EAM (force field) run on TiPt6Pd (space group P4/mmm), (001) biaxial strain, ε = +1% finished: min. optical phonon freq. at Γ (imag. as negative) = 65.23 cm^-1